DFT results

Crystal & Space group & System & Method & Remark & Calculated largest energy gap near the Fermi level [eV] & Calculated energy gap between occupied and unoccupied states [eV] & expt. \\
\hline
CrVO4-type indium vanadate & - & - & DD-r²SCANH & - & 6.039 & 6.039 & - \\
Sn2PtSe6 & P-31m & Sb substituting for Se, 1 in 18 & HSE06 & - & 0.577 & 0.000 & - \\
chalcopyrite AgInS2 & I-42d & Sc substituting for In, 1 in 8 & HSE06 & - & 1.772 & 1.772 & undoped AgInS2 (tetragonal chalcopyrite, I-42d): band gap 1.87 eV \\
Ga₄Al₂BP₇ & R3m & Ge substituting for Al (GeAl) (site 2 of 2), 1 in 6 & PBEsol & doubtful: it relaxed to a cell whose proportions differ from the given one's by over 8% & 0.795 & 0.000 & - \\